First-principles data

compound	symmetry	case	method	remark	result
surface reaction Ir(cyclo[CCHCHCHCH])(CO)2(ads) → Ir(CO)2(ads) + cyclo[CCHCHCHCH](ads) on IrAl(110) with Al/Ir termination	-	-	harmonic transition-state theory on r2SCAN+rVV10//rev-vdW-DF2	the same calculation in rev-vdW-DF2 missed its lab check on barriers	log10 of the forward rate constant in s⁻¹ at 200 °C 1.3; log10 of the forward rate constant in s⁻¹ at 300 °C 3.4; log10 of the forward rate constant in s⁻¹ at 400 °C 4.9; log₁₀(k_−1/s⁻¹), reverse step, per site with θ = 1 for each reacting adsorbate, T = 300 °C 7.5
the reaction NH3* → NH2* + H* on Rh(111) precovered with 7.0 Cl per nm²	-	1.01 nm² cell	optB88-vdW//rev-vdW-DF2	the same calculation in rev-vdW-DF2 missed its lab check on clean surfaces' barriers	activation barrier relative to the adsorbed reactant 1.97 eV; reverse barrier referenced to the products adsorbed separately 0.90 eV; transition-state energy referenced to the vapor-phase reactant 0.77 eV; ΔΔE_TS (covered − clean, each vs. gas phase) 0.47 eV
non-crystalline HfO2 with 6.7 surface OH groups per square nanometer	-	tetrakis(dimethylamido)hafnium adsorbed on a full inhibitor layer of trimethoxy(phenyl)silane (bound by SiPh(OMe)3 + H* → SiC8H11O2* + CH4O; 2.5 per nm²), less one molecule per cell,, in-plane cell area 1.19 nm²	transition-state theory on optB88-vdW//r2SCAN+rVV10	not checked against measurements; one patch of a glass that a learned potential made; the reference layer relaxed to a lower form; with estimated vibrations	Arrhenius activation energy E_a,des for desorption of the intact molecule, T = 250 °C 1.13 eV; log10 of the molecular desorption rate constant in s⁻¹ at 150 °C 5.6; log10 of the molecular desorption rate constant in s⁻¹ at 250 °C 8.2; log10 of the molecular desorption rate constant in s⁻¹ at 350 °C 9.9
MgO	-	B replacing Mg paired with F replacing O, lowest-energy configuration for each charge state	r2SCAN	the supercell may bias an open shell's anisotropy; not checked against measurements	lowest principal value of the defect elastic dipole, q = +1, Fermi energy at the valence-band maximum (expansion positive) -0.7 eV; P_2 (principal elastic dipole components ordered P_1 ≤ P_2 ≤ P_3, positive = expansive), q = +1, E_F = E_VBM 0.9 eV; highest principal component of the elastic dipole tensor, P_max (charge state +1, Fermi level at the valence band maximum, positive for expansion of the host) 9.0 eV
freestanding Hf0.5Zr0.5O2 membrane with (010) faces and 5 cation layers, derived from the polar oIII polymorph (Pca2_1)	-	clean slab, c as the polar axis, Hf layers alternating with Zr layers	one-shot HSE06 on r2SCAN+rVV10 orbitals and geometries	not checked against measurements; the k-mesh can miss a band edge	EA (bulk band edge, higher-vacuum-level surface) 3.02 eV; electron affinity from the bulk CBM at the surface with the lower vacuum level 2.71 eV
oxidation of the Si-Si bond in the silicon cluster model SiH2(SiH3)-SiH3 by aqueous H2O2/HCl	-	3 extra explicit H2O, preassociated etchant at 1 mol/L, concerted oxidation	ωB97M-V/C-PCM//B3LYP-D4	this method missed its lab check	Δ‡G at 25 °C (greatest increase from the reactants or any preceding local minimum) 142.6 kJ mol⁻¹; log₁₀(k_TST/s⁻¹) per bond (25 °C, [preassociated etchant] = 1 M) -12.2
a-InGaZnO4 model prepared by cooling at 270 K/ps	-	Zn atom (with a share of the trapped electrons; neighbours O at 1.97, 2.26, 2.29 and 2.47 Å; nearest metal In at 2.60 Å; 1.82 Å from the defect) at an O vacancy (charge 0; the missing O was bonded to 2 In, 1 Ga and 1 Zn; nearest metals Zn at 1.8 Å, In at 1.9 Å, In at 2.7 Å, Ga at 3.3 Å and Ga at 3.5 Å)	LAK on r2SCAN geometries	such values missed their lab check; a learned potential made the glass; includes a lasting rearrangement of the glass	zinc-67 quadrupolar coupling C_Q -22.1 MHz; electric field gradient asymmetry parameter 0.47
the aqueous cleavage of the Si-O bond of Si(OH)2(O⁻)-OSiH3 (a cluster model of SiO2 in an alkali) by water (helped by H3PO4)	-	3 further explicit waters, etchant at 1 mol/L, associative path	ωB97M-V/SMD//B3LYP-D4	this method missed its lab check	electronic energy of the pre-reaction complex with respect to the separated reactants -122.3 kJ mol⁻¹; electronic energy of the first transition state (Si-O bond formation) relative to the separated reactants -84.1 kJ mol⁻¹; electronic energy of the first intermediate (adduct) relative to the separated reactants -92.5 kJ mol⁻¹; ΔE(TS2, H transfer) relative to separated reactants -75.8 kJ mol⁻¹; E_el(INT2, adduct) − E_el(separated reactants) -76.4 kJ mol⁻¹; ΔE_el of the H-transfer transition state TS3 vs. separated reactants -68.7 kJ mol⁻¹
amorphous In-Zn-O with In:Zn = 1:1	-	In atom (bonded to 5 O; to 6 O without the defect; 2.60 Å from the defect) at an O vacancy (charge +2; the missing O was bonded to 3 In and 1 Zn; nearest metals In at 2.1 Å, Zn at 2.5 Å, In at 2.6 Å, In at 2.6 Å and In at 3.5 Å)	HSE06 on r2SCAN geometries	such values missed their lab check, which had only other elements; a learned potential made the glass; includes a lasting rearrangement of the glass	¹¹⁵In C_Q -218 MHz
RhZn	#221	-	RPBE + Boltzmann transport with electron-phonon scattering	the same calculation in r2SCAN missed its lab check	resistivity due to electron-phonon scattering at 295 K 5.64 μΩ-cm; electron mean free path λ at 295 K, from the ρλ product and the phonon-limited resistivity 13.5 nm
the reaction MoF5* + SiH3* → MoF4* + SiH3F* on Mo(110)	-	-	harmonic transition-state theory on rev-vdW-DF2	this method missed its lab check on barriers; the path may rise further; only an estimate, as no saddle converged	log10 of the forward rate coefficient in s⁻¹ per surface site at 200 °C, for unit coverages of the reactants 7.6; log10 of the forward rate coefficient in s⁻¹ per surface site at 300 °C, for unit coverages of the reactants 8.2; log10 of the forward rate coefficient in s⁻¹ per surface site at 400 °C, for unit coverages of the reactants 8.7; log₁₀(k_−1/s⁻¹), reverse step, per site with θ = 1 for each reacting adsorbate, T = 300 °C 1.5
gas-phase reaction P(iBu)3 → PH(iBu)2 + Me2C=CH2	-	-	r2SCAN-D4//PBE0-D3(BJ)	not checked against measurements	heat of reaction at 298 K (ΔH, negative if exothermic) 95.2 kJ mol⁻¹